First-principles data

chalcopyrite ZnGeAs2 | HSE06 | lattice parameter along the a axis: 5.701 Å | lattice parameter c: 11.22 Å | density ρ: 5.245 g/cc | mean nearest-neighbor separation: 2.449 Å | shortest Zn–neighbor distance in the first coordination shell: 2.468 Å | largest Zn–ligand distance in the first coordination shell: 2.468 Å; vs measured: a = 5.672, c = 11.153 Å (chalcopyrite, 298 K), density = 5.32 g/cm³ (chalcopyrite)
Na3SeO4F (space group P-43m) | SevenNet-0 (machine-learned potential) | Voigt–Reuss–Hill shear modulus: 12.81 GPa | modulus of elasticity (Hill average): 34.61 GPa | elastic stiffness constant C11: 50.39 GPa | elastic stiffness constant C12: 32.85 GPa | elastic stiffness constant C44: 16.51 GPa | Poisson's ratio (Hill): 0.351
CsFeF6 (space group R-3m) | HISS | magnetization M: 0.38 μB/atom
LaNiSi (space group Fdd2) | MACE-MPA-0 (machine-learned potential) | atomic volume: 20.5 A^3/atom
KNa2Au3SbP (space group R3m), +1.6% biaxial (0001) strain at constant perpendicular cell length | r2SCAN | mean nearest-neighbor separation: 2.762 Å | shortest Sb–neighbor distance in the first coordination shell: 2.710 Å | largest Sb–ligand distance in the first coordination shell: 2.710 Å
PdIn2 (space group Fm-3m) | SCAN+rVV10 | atomic volume: 21.2 A^3/atom
CdHg2Zn2S5 (space group I-4m2) | MACE-MPA-0 (machine-learned potential) (remark: without LO-TO splitting) | highest phonon wavenumber at q = 0 (without LO–TO splitting): 278 cm⁻¹
SrCuSn (space group P4/nmm) | HSE06 | elastic stiffness constant C33: 65.67 GPa | elastic stiffness constant C44: 21.75 GPa | Poisson's ratio (Hill): 0.234 | speed of sound (longitudinal, polycrystalline): 3.743 km s⁻¹ | polycrystalline transverse sound velocity: 2.204 km s⁻¹ | ΘD (elastic): 244.4 K
Ga5P4As (space group R3m) | PBEsol (remark: doubtful) | average electronic part of the relative permittivity: 11.15 | directionally averaged lattice thermal conductivity κL at 300 K: 41.50 W/m·K | κL perpendicular to c at 300 K: 46.58 W/m·K | c-axis phonon thermal conductivity κph at T = 300 K: 31.34 W/m·K | average κL at 300 K (isotopically pure): 43.42 W/m·K | static refractive index n(0) averaged over directions: 3.339
CTe2 (space group Pa-3) | r2SCAN+D3(BJ) (remark: without LO-TO splitting) | highest phonon wavenumber at q = 0 (without LO–TO splitting): 1116 cm⁻¹
CaPb2WO6 (space group C2/m) | HSE06 | theoretical band-gap energy: 3.05 eV
MgHgZnSe3 (space group P3m1) | r2SCAN | CBM effective mass: 0.09 m_e
Sc3Ir2Cu (space group Cmmm) | PBEsol | speed of sound (longitudinal, polycrystalline): 4.837 km s⁻¹ | polycrystalline transverse sound velocity: 2.497 km s⁻¹ | ΘD (elastic): 328.1 K
Ta4CO (space group C2/m) | PBEsol | ΘD (elastic): 343.9 K
InGaS2 (space group P2_1/m), under biaxial strain of +0.8% in the (010) plane | PBEsol | theoretical band-gap energy: 0.69 eV
Sr3Bi2O8 (space group R-3m) | r2SCAN | orientationally averaged effective hole mass (harmonic average): 0.948 m_e